Computed values

Formula	Space group	Case	Functional	Result
Ca2Pd3Cu	R-3m	(20-25) surface	r2SCAN	surface energy 1.1 J/m2
Sc2CuAl3	R-3m	-	PBEsol	bulk modulus 99 GPa
RbSbS3	P21	-	the study of doping limits (r2SCAN+rVV10, against HSE06's band edges)	n-type doping limit below the conduction-band bottom 0.68 eV; p-type doping limit above the valence-band top 0.56 eV; lower doping limit 0.56 eV
ordered MgTe0.25Se0.5S0.25	P-4m2	-	r2SCAN	net magnetic moment 0.0 μB/atom